DFT results

(1 1 0)-oriented Ag3 Ga2 Sr1 surface [No. 12], 8.2-Å-thick slab
functional: r2SCAN+SOC
vacuum work function: 3.29 eV

Au1 Ni2 Pt2 Sc1 [No. 44]
functional: PBEsol+DMFT
largest lasting magnetic moment of any d shell in the paramagnetic regime: 0.230 μ_B
largest unscreened (instantaneous) d-shell local moment: 1.033 μ_B
quasiparticle mass enhancement factor m*/mb: 1.571

Co3 Cu1 [No. 166]
functional: HSE06
computed bandgap energy: 0.00 eV

(0 0 1)-oriented Co4 Ge6 Hf1 surface [No. 121], 4.3-Å-thick slab
functional: MACE-MPA-0 (machine-learned potential)
surface formation energy: 1.41 J m-2

Nb4VN5 [P-6m2], neutral N vacancy (site 1 of 3), 40-atom cell, from the pure elements
functional: HSE06
remark: doubtful: it includes the strain energy of another functional's geometry
formation enthalpy: 4.70 eV

Ti2IrGe2 [P4/mnc], (101) surface, 9.6 Å film
functional: r2SCAN
DOS within ~0.2 eV of EF: 0.576 states/eV per atom

CaPd4Au8 [C2/m], neutral Au interstitial, 26-atom cell, from the pure elements
functional: r2SCAN
formation enthalpy: 1.34 eV

L10 VIr [P4/mmm], (101) surface, 8.7 Å film
functional: r2SCAN+D3(BJ)-ATM
remark: doubtful: it includes the strain energy of another functional's geometry
surface formation energy: 2.70 J m-2

Al1 Co2 Fe1 [No. 139]
functional: r2SCAN
DOS within ~0.4 eV of EF: 0.382 states/eV per atom
spin polarization near the Fermi level: -0.34 %
G_VRH: 119.3 GPa
VRH Young's modulus: 299.3 GPa
C11: 390.5 GPa
C12: 65.13 GPa

(0 1 0)-oriented C1 Cr2 Sc2 Si2 surface [No. 12], 8.6-Å-thick slab
functional: PBEsol
vacuum work function: 4.02 eV

C6 Hf2 Nb3 Ti1 [No. 12]
functional: PBEsol
V/N: 11.2 Å3/atom

(1 1 0)-oriented Al1 O1 Ti3 surface [No. 63], 5.8-Å-thick slab
functional: r2SCAN
vacuum work function: 3.56 eV

Co2 Mg1 Sn1 [No. 123], substitutional indium impurity at the tin site (InSn), 1 of 8 replaced
functional: PET-OMat-S (machine-learned potential)
energy of substitution: 0.34 eV

Mn3 O6 W1 [No. 146], neutral vacancy on the manganese sublattice (VMn) (site 1 of 3), 40-atom cell, chemical potentials of the pure elements
functional: PBEsol
formation enthalpy: 0.61 eV

Mo2 Nb1 Si8 W1 [No. 139], neutral vacancy on the silicon sublattice (VSi) (next to 4 Mo, 1 Nb and 5 Si), cell size N_atoms = 24
functional: PBEsol
DOS within ~0.4 eV of EF: 0.383 states/eV per atom

In1 Ru2 Sn1 [No. 123], neutral antisite ruthenium on the indium sublattice (RuIn), 32-atom cell, chemical potentials of the pure elements
functional: HSE06
remark: doubtful: it includes the strain energy of another functional's geometry
formation enthalpy: 2.19 eV

LaIrRhSb2 [P4/nmm]
functional: HSE06
remark: doubtful: it includes the strain energy of another functional's geometry
formation energy from the elements: -0.98 eV/atom

Na2CdSiSe4 [I-4]
functional: TASK
computed widest DOS gap near the Fermi level EF: 3.836 eV
computed highest occupied to lowest unoccupied eigenvalue gap: 3.836 eV

Ga6 In1 P7 [No. 160], neutral vacancy on the gallium sublattice (VGa) (site 6 of 6), cell size N_atoms = 42
functional: SCAN+rVV10
remark: doubtful: the moment doesn't fit the electron count, so bands are partly filled on this k-mesh
net spin magnetization integrated over the cell: 2.111 μ_B
largest single-site spin moment (m_max): 0.242 μ_B

SrAuBiSe3 [P21/m], neutral Sr-on-Bi antisite, 24-atom cell
functional: TM
computed highest occupied to lowest unoccupied eigenvalue gap: 0.000 eV

(112̄0)-oriented Mg4 Pt1 Si2 surface [No. 166], 6.6-Å-thick slab
functional: HISS
computed bandgap energy: 0.00 eV

Cu1 S1 Sc1 Se1 [No. 8]
functional: r2SCAN
remark: doubtful
me*: 0.74 m_0

Ni6Cu3Sn2Sb [P-3m1], (10-10) surface, 10.8 Å film
functional: PET-OMat-S (machine-learned potential)
surface formation energy: 1.34 J m-2

NiAu3As8 [R-3]
functional: MACE-MPA-0 (machine-learned potential)
K0: 91 GPa